First-principles data

We ran HSE06 on r²SCAN geometries on an O atom (bonded to 1 In, 1 Ga and 1 Zn; 2.35 Å from the defect) at interstitial H (charge -1; as a hydroxyl; nearest metals Zn at 2.4 Å, In at 2.7 Å, In at 2.8 Å, In at 2.8 Å and Ga at 3.4 Å) in amorphous In-Ga-Zn oxide (In:Ga:Zn = 4:2:3) (remark: such values missed their lab check; a learned potential made the glass; it may ionize in a larger cell; metals trap two of the electrons, and in HSE06 such forms are almost never as stable as charge +1; includes a lasting rearrangement of the glass) and found that its C_Q(¹⁷O) is 4.61 MHz.
We ran rev-vdW-DF2 on the band of the rock of CH3 bonded to Si and W (mixed with the rock of CH3 bonded to Si; the higher in wavenumber of 2 such; one mode per cell) at the reacting site after the step SiMe3(NMe2) → SiMe3* + NMe2* on bare W(110) (1.1 nm² cell) (remark: such values missed their lab check in r2SCAN+rVV10; the product may have lower forms) and found that its harmonic frequency is 822 cm-1.
When a Ti–Si defect pair (Ti_Si–Si_C) in 4H-SiC (4H, q = 0, point group C3v) is calculated with DFT (r2SCAN), the mean Si–Si distance (defect Si to 3 neighbours) is 2.174 Å and the net integrated spin magnetization is 0 μB.
When [Bi(C6H5O2)(H2O)7]2+ (solvent: water) (dodecahedral, singlet, ligand bound by 1 phenolic O, protonated at phenolic O; ligand, in any protonation state: catecholate) is calculated with B3LYP-D4/C-PCM with 12 explicit outer waters, the average Bi–O_phenol distance is 2.305 Å, the mean Bi–O(aqua) distance is 2.579 Å, the number of hydrogen bonds accepted from the solute by outer-shell water molecules is 12 and the hydrogen-bond number NHB (donor: outer waters, acceptor: solute) is 5.